Computed values

| formula | system | functional | remark | result |
|---|---|---|---|---|
| an O vacancy near the interface of SiO2 on the polar faces of GaN | 4.1 Å into the amorphous SiO2 from interface 2, the N face, (000-1), of GaN against SiO2, at a site bonded to 2 Si | TASK | one site in one model; the same calculation in HSE06 missed its lab check | +2/0 trap level above the GaN valence band edge 0.74 eV |
| vacant N site near the interface of Si$_{3}$N$_{4}$ on both polar faces of GaN | interface 2 between GaN (N face, (000$\bar{1}$)) and amorphous Si$_{3}$N$_{4}$, 5.3 Å into the Si$_{3}$N$_{4}$, 3 Si nearest neighbours | TASK | one site in one model; a metastable level in HSE06; the glass itself may hold the carrier; includes a wider rearrangement of the stack; the defect moves or rebonds away from this site; the same calculation in HSE06 missed its lab check | +2/+1 trap level above the GaN valence band edge 0.85 eV |
| interstitial H near the interface of Al2O3 on GaN(0001) | 3.7 Å into the amorphous Al2O3 from interface 1, the Ga face, (0001), of GaN against Al2O3, bonded to 1 O at charge +1, bonded to 2 Al at charge -1 | TASK | one site in one model; its depth differs with its charge; the same calculation in HSE06 missed its lab check | +1/-1 trap level above the GaN valence band edge 2.34 eV |